Task: estimate the rVV10 result for Cl$_6$CoTi (space group R3, no. 146) (remark: doubtful).
Answer: direction-averaged hole mass m$_h$ (harmonic mean) 5.088 m_0

Q: What does PBE give for ordered CuGa$_{0.5}$Al$_{0.5}$O$_2$ (space group P2/m, no. 10) (remark: doubtful)?
A: The direction-averaged hole mass m$_h$ (harmonic mean) is 1.164 m_0.

Task: estimate the PBE result for Pt$_2$S$_8$SnTi (space group C2/m, no. 12).
Answer: direction-averaged hole mass m$_h$ (harmonic mean) 0.854 m_0

Task: estimate the GFN1-xTB (tight binding) result for ordered W$_{0.75}$Mo$_{0.25}$S$_2$ (space group Pmm2, no. 25) (under biaxial strain of -1.5% in the (010) plane).
Answer: direction-averaged hole mass m$_h$ (harmonic mean) 0.801 m_0, strain energy 5.570 meV/atom and mean in-plane stress σ$_∥$ (positive = tensile) -3.570 GPa

When CdTe (F-43m) is measured, the hole mass is 0.72 m_e.
Q: What does revPBE give for wurtzite CdTe?
A: The direction-averaged hole mass m$_h$ (harmonic mean) is 0.182 m_0.

Q: What does PBE give for Ge$_2$N$_4$Si (space group P2$_1$/m, no. 11)?
A: The direction-averaged hole mass m$_h$ (harmonic mean) is 1.402 m_0.

Task: estimate the PBE+D3(BJ) result for ordered W$_{0.5}$Mo$_{0.5}$S$_{0.75}$Se$_{1.25}$ (space group P3m1, no. 156) (under biaxial strain of -1% in the (0001) plane).
Answer: direction-averaged hole mass m$_h$ (harmonic mean) 1.061 m_0, strain energy 3.059 meV/atom and mean in-plane stress σ$_∥$ (positive = tensile) -2.551 GPa

Q: What does PBEsol give for Al$_3$Ga$_4$Sb$_7$ (space group R3m, no. 160)?
A: The direction-averaged hole mass m$_h$ (harmonic mean) is 0.067 m_0.

Q: What does LAK give for ordered ZrGe$_{0.5}$Si$_{0.5}$O$_4$ (space group C2/m, no. 12)?
A: The direction-averaged hole mass m$_h$ (harmonic mean) is 1.827 m_0.

Q: What does LDA give for PbGeO2 (space group P4/nmm)?
A: The direction-averaged hole mass m$_h$ (harmonic mean) is 2.028 m_0.

Task: estimate the PBEsol result for Fe$_2$O$_9$Se$_3$ (space group P6$_3$/m, no. 176) ([0001] axis strained uniaxially by +1.5%) (remark: not the ground state; doubtful).
Answer: direction-averaged hole mass m$_h$ (harmonic mean) 3.319 m_0

Q: What does PBEsol give for NbO$_4$Y (space group P2$_1$/c, no. 14)?
A: The direction-averaged hole mass m$_h$ (harmonic mean) is 5.896 m_0.

Q: What does r²SCAN give for BaSrTiSnO6 (space group F-43m)?
A: The direction-averaged hole mass m$_h$ (harmonic mean) is 1.096 m_0.

Task: estimate the PBE result for Ag$_2$Br$_2$INa (space group P3m1, no. 156).
Answer: direction-averaged hole mass m$_h$ (harmonic mean) 0.797 m_0

Q: What does PBE give for rock salt FRb (space group Fm-3m, no. 225) (under biaxial strain of -2% in the (110) plane) (remark: doubtful)?
A: The direction-averaged hole mass m$_h$ (harmonic mean) is 2.998 m_0.

When unstrained AgBr (Fm-3m) is measured, the hole mass is 1.71 m_e (single crystal, polaron mass; one of two values from band anisotropy, cyclotron resonance).
Q: What does PBE give for AgBr (space group F-43m) (+0.5% biaxial strain in the (001) plane)?
A: The direction-averaged hole mass m$_h$ (harmonic mean) is 0.582 m_0, the strain energy is 0.057 meV/atom and the mean in-plane stress σ$_∥$ (positive = tensile) is 0.062 GPa.